Computed values

Task: estimate the DFT (r2SCAN) result for Ta2NbIr (space group Fm-3m, #225).
Answer: average volume per atom 16.7 Å3/atom

Q: What does DFT (PBE) give for the Sc2Ni2Sn (1 0 0) surface (space group P4/mbm, #127) (3.6 Å film)?
A: The E_vac − EF is 3.29 eV.

Task: estimate the PET-OMat-S (machine-learned potential) result for Ga3Al3As2PSb3 (space group P31m).
Answer: average volume per atom 26.2 Å3/atom

Task: estimate the DFT (PBE) result for BaCa2NSb (space group P4/mmm, #123).
Answer: average volume per atom 27.1 Å3/atom